First-principles data

[r²SCAN] CuHgF5 (space group P-1), In_{Hg} center, on 1 of 4 sublattice sites: theoretical largest E_g near the Fermi energy = 1.094 eV, theoretical electronic gap between occupied and empty levels = 0.224 eV
[r²SCAN] PbSn2Se2Te (space group P3m1): ΔH_f = -0.4 eV atom⁻¹
[HSE06] ZnAl3 (space group C2/m), (010) face, 5.6 Å thick (remark: doubtful: it includes the strain energy of another functional's geometry): E_surf = 0.9 J/m^2
[LDA] Cr4NiGaS8 (space group I-4m2), Bi_{S} center (next to 3 Cr and 1 Ni), on 1 of 16 sublattice sites: electronic density of states near the Fermi level (within about 0.4 eV) = 0.426 states/eV per atom, spin polarisation of the electronic states near the Fermi level = 33.11 %, net spin magnetic moment per cell = 20.87 μB, largest single-site spin moment (m_max) = 3.098 μB
[r²SCAN+rVV10] VTa4NbC6 (space group P3m1), Mn_{V} center, on 1 of 4 sublattice sites: electronic density of states near the Fermi level (within about 0.4 eV) = 0.343 states/eV per atom, spin polarisation of the electronic states near the Fermi level = 7.24 %, net spin magnetic moment per cell = 4.848 μB, largest single-site spin moment (m_max) = 2.840 μB
[r²SCAN] Ta8Ni (space group I4/mmm), (100) face, 9.5 Å thick: WF = 3.8 eV
[PBEsol] Cs2Rb2TeSe (space group Imma): shear sound speed (polycrystalline) = 1.224 km/s, elastic-constant Debye temperature T_D = 111.7 K
[r²SCAN] La2Rh2Au (space group P4/mbm), (100) face, 7.4 Å thick: E_surf = 1.1 J/m^2
[PBEsol] KPbP (space group P63mc), (11-20) face, 4.1 Å thick: theoretical band gap = 0.9 eV
[HISS] CrRh2Te4 (space group C2/m), (110) face, 11.3 Å thick: total magnetic moment per atom = 0.6 μ_B/atom
[HSE06] NiAs-type BaO (space group P63/mmc): theoretical largest E_g near the Fermi energy = 3.805 eV, theoretical electronic gap between occupied and empty levels = 3.805 eV; vs lab value: BaO (Fm-3m): band gap = 3.9 eV
[HSE06] Rh4InSn6 (space group I-42m), (001) face, 9.7 Å thick (remark: doubtful: it includes the strain energy of another functional's geometry): E_surf = 1.0 J/m^2
[optB88-vdW] tetragonal Cr2B, C_{B} center, on 1 of 8 sublattice sites: electronic density of states near the Fermi level (within about 0.4 eV) = 0.857 states/eV per atom
[r²SCAN] Nb3Mo5 (space group Im-3m), neutral Mo-on-Nb antisite, 32-atom cell: mean outward NN displacement Δr around the defect = -0.022 Å, largest host-atom relaxation distance = 0.022 Å
[sX-LDA] SrH2PbO2Br2 (space group Cm): theoretical band gap = 3.9 eV
[LDA] Ca5SbP2 (space group I4/mcm), neutral Sb_{Ca} center (3-fold site), supercell size: 32 atoms, reference: pure elements (remark: doubtful: it includes the strain energy of another functional's geometry): ΔE_f = 1.7 eV
[LDA] Al2C (space group P-3m1), Sn_{Al} center, on 1 of 18 sublattice sites: electronic density of states near the Fermi level (within about 0.4 eV) = 0.142 states/eV per atom
[r²SCAN] TiTaMo2 (space group Cmcm), (001) surface, 4.5 Å film: E_surf = 2.6 J/m^2
[HISS] Zr4AuGa (space group P4/mcc): electronic density of states near the Fermi level (within about 0.4 eV) = 0.875 states/eV per atom
[r²SCAN] Na2HgSe2 (space group I4/mmm), (100) face, 10.6 Å thick: E_surf = 0.4 J/m^2
[MACE-MPA-0 (machine-learned potential)] ScTiIrNi (space group F-43m): lowest optical phonon frequency at Γ (imaginary shown as negative) = 88.21 cm-1
[PBEsol] AgGaOS (space group P21/c), (001) face, 14.6 Å thick: E_surf = 0.5 J/m^2
[MACE-MPA-0 (machine-learned potential)] stannite CuZn2InS4 (space group I-42m), (100) face, 8.1 Å thick: E_surf = 0.9 J/m^2
[r²SCAN] Ga2SbS4 (space group I4/m), (100) surface, 14.4 Å film: E_surf = 0.2 J/m^2